{"formula": "Mg2CdZn2Se5", "sg": "I-4m2", "xc": "DFT (r2SCAN)", "CBM effective mass [m_e]": 0.16}
{"formula": "Mg2HgZnSe4", "sg": "I-42m", "xc": "DFT (PBEsol)", "CBM effective mass [m_e]": 0.11}
{"formula": "Cu2SiSe2S", "sg": "Cmc21", "xc": "DFT (r2SCAN)", "CBM effective mass [m_e]": 0.18}
{"formula": "hafnium diselenide", "sg": "C2/m", "xc": "AK13", "remark": "doubtful", "CBM effective mass [m_e]": 0.55}
{"formula": "Rb8SeSTe2", "sg": "P2/m", "xc": "WC", "CBM effective mass [m_e]": 0.30}
{"formula": "Ga2SeS", "sg": "Pm", "xc": "r2SCAN+rVV10", "remark": "doubtful", "CBM effective mass [m_e]": 0.40}
{"formula": "CsTlK2S2", "sg": "Pmn21", "xc": "optB88-vdW", "CBM effective mass [m_e]": 0.71}
{"formula": "rutile hafnia", "sg": "P42/mnm", "xc": "r2SCAN+rVV10", "CBM effective mass [m_e]": 0.76}
{"formula": "Al2GaB3N6", "sg": "P31m", "xc": "DFT-LDA", "CBM effective mass [m_e]": 0.72}
{"formula": "Ba2Sr2Zn3F14", "sg": "P3", "xc": "DFT (r2SCAN)", "CBM effective mass [m_e]": 0.58}
{"formula": "Hf2ZrSnS8", "sg": "Pm", "xc": "rev-vdW-DF2", "CBM effective mass [m_e]": 0.42}
{"formula": "FrLiAg2S2", "sg": "C2/m", "xc": "DFT (PBEsol)", "CBM effective mass [m_e]": 0.39}
{"formula": "Ir2Sb2SeS", "sg": "P21", "xc": "revTPSS", "remark": "doubtful", "CBM effective mass [m_e]": 0.94}
{"formula": "GaSiO3", "sg": "P-31m", "xc": "DFT (PBEsol)", "CBM effective mass [m_e]": 0.37}
{"formula": "Pb2CdO2I2", "sg": "C2/m", "xc": "r2SCAN+rVV10", "remark": "doubtful", "CBM effective mass [m_e]": 0.44}
{"formula": "In2Al5GaB2P10", "sg": "Cm", "xc": "DFT (r2SCAN)", "CBM effective mass [m_e]": 0.19}
{"formula": "Cs3TcO4", "sg": "I-42m", "xc": "SG4", "CBM effective mass [m_e]": 1.10}
{"formula": "InGa5Te4S2", "sg": "Cm", "case": "ultrathin sheet, 1L", "xc": "rVV10", "CBM effective mass [m_e]": 0.30}
{"formula": "Cd3SnSe4", "sg": "I-42m", "xc": "DFT (r2SCAN)", "remark": "doubtful", "CBM effective mass [m_e]": 0.80}
{"formula": "AgAlTeSe", "sg": "I212121", "xc": "DFT (r2SCAN)", "CBM effective mass [m_e]": 0.15}
{"formula": "LiAuBr2", "sg": "R-3m", "xc": "hybrid DFT (HSE06)", "CBM effective mass [m_e]": 0.41}
{"formula": "rubidium dibromoiodide", "sg": "C2/m", "xc": "DFT (PBEsol)", "CBM effective mass [m_e]": 0.73}
{"formula": "K2Li2TiS4", "sg": "P1", "xc": "DFT (PBEsol)", "remark": "doubtful", "CBM effective mass [m_e]": 5.44}
{"formula": "Na4AlGa3P4H4", "sg": "Cm", "xc": "DFT (PBEsol)", "remark": "doubtful", "CBM effective mass [m_e]": 0.32}
{"formula": "AgGaP2S6", "sg": "C2", "xc": "HSE06+D3", "CBM effective mass [m_e]": 0.39}
{"formula": "silver tetrachloroaurate", "sg": "C2/c", "xc": "optB88-vdW", "CBM effective mass [m_e]": 1.20}
{"formula": "CoSeBr", "sg": "C2/m", "case": "ultrathin sheet, 1L", "xc": "HISS", "CBM effective mass [m_e]": 0.53}
{"formula": "AuAlS2", "sg": "R-3m", "xc": "DFT (PBEsol)", "CBM effective mass [m_e]": 0.29}
{"formula": "SrIn2P2", "sg": "R-3m", "xc": "DFT (r2SCAN)", "CBM effective mass [m_e]": 0.10}
{"formula": "CaBi2S4", "sg": "R-3m", "xc": "r2SCAN+D3(BJ)", "CBM effective mass [m_e]": 0.31}
{"formula": "P2WO8", "sg": "P-3m1", "xc": "hybrid DFT (HSE06)", "CBM effective mass [m_e]": 0.68}
{"formula": "Ca4GeTe5", "sg": "I4", "xc": "TPSS", "remark": "doubtful", "CBM effective mass [m_e]": 0.40}